DFT results

crystal & case & method & remark & Bader atomic charge q(Si) in the electronic ground state [e] & final-state Bader charge of Si, including the core-hole charge [e] \\
\hline
α-cristobalite SiO2(101) slab terminated by 2.4 Me3SiO and 2.4 OH groups per nm² of surface & surface Si atom (bonded to O and 2 C, and to Cl of the adsorbate; 1.3 Å below the adsorbate-free surface's top heavy atom) beside reacted Cl2 (split into CH3Cl (with CH3 from the slab, with no bond to the surface) and Cl (on Si)), coverage = 0.61/nm2 & r2SCAN on r2SCAN+rVV10 geometries & one of several forms of this termination; other products may be lower & 2.93 & 2.32 \\